- tetragonal Nb1 W3 (space group P4/mmm, No. 123): HISS theoretical band-gap energy 0.0 eV
- RbNa2OCl (space group P4/mbm): LDA (VWN) theoretical band-gap energy 1.0 eV
- BaMnWO6 (space group P312): PBEsol+U+SOC theoretical band-gap energy 2.2 eV
- hexagonal Rb1 Te2 Y1 (space group P6₃/mmc, No. 194): rSCAN theoretical band-gap energy 1.7 eV
- rhombohedral Be1 P2 Rb4 (space group R-3m, No. 166): r²SCAN+D3(BJ)-ATM theoretical band-gap energy 1.4 eV
- tetragonal As5 B1 Ga2 In2 (space group I-4m2, No. 119): HISS theoretical band-gap energy 1.0 eV
- Mg2Rh3In (space group Cmmm), -2.25% uniaxial strain along [100]: HSE06 theoretical band-gap energy 0.0 eV
- trigonal As4 Bi4 Cd3 Hg1 (space group P3m1, No. 156): HSE06 theoretical band-gap energy 0.0 eV
- tetragonal Cd1 Hf1 (space group P4/nmm, No. 129): GGA-PBEsol theoretical band-gap energy 0.0 eV
- Ca2ThTe4 (space group Cmmm): r²SCAN theoretical band-gap energy 1.8 eV
- rhombohedral Ag1 Br6 Ca1 Li1 Pb1 (space group R3, No. 146): DD-r²SCANH theoretical band-gap energy 5.4 eV
- tetragonal Ba2 Mg1 (space group I4/mmm, No. 139): GGA-PBEsol theoretical band-gap energy 0.0 eV
- PtPdGeSi (space group Pmn21), on the lattice of PtNiGeSi: HSE06 theoretical band-gap energy 0.0 eV
- rhombohedral Ag1 Ca1 Zn2 (space group R3m, No. 160): HSE06 theoretical band-gap energy 0.0 eV
- Ca4GeP (space group P4/mmm): LDA theoretical band-gap energy 0.0 eV
- HfNbS2Te2 (space group P3m1): rVV10 theoretical band-gap energy 0.0 eV